First-principles data

With DFT (PBEsol), we obtain for Zr6TiVN2 (Cm) (remark: doubtful: the cell and its end members may not have kept one structure) an energy of mixing ΔE_mix (reference states: Zr3TiN and Zr3VN, both in space group C2/m) of 5.173 meV per atom.